DFT results

According to ωB97M-V/SMD//B3LYP-D4, Si-Si bond cleavage in SiH2(SiH3)-SiH3 (a cluster model of silicon) by H2F3⁻ in aqueous solution (with 3 extra explicit water molecules and 1 M etchant, via an associative route) (remark: this method missed its lab check) has a Gibbs free energy of activation ΔG‡ at 25 °C for the greatest climb from the reactants or any previously reached minimum of 100.3 kJ/mol, a log10 of the Eyring rate constant per bond (s⁻¹) at 25 °C and 1 M etchant of -4.8 and a common logarithm of the per-bond second-order rate constant k2 in L mol⁻¹ s⁻¹ (Eyring theory, 25 °C, infinite dilution) of -4.8.